ZrRuGa5 (P4/mmm) was studied in r2SCAN, where its free-carrier plasma energy without interband screening equals 5.28 eV, its minimum Drude plasma frequency over polarization directions equals 4.86 eV, its lowest plasmon frequency equals 15.14 eV, its solar-weighted absorptance of an optically thick sample equals 43 %, its luminous transmittance of a 10 nm thick film equals 29 % and its hyperbolic window width equals 0.00 eV.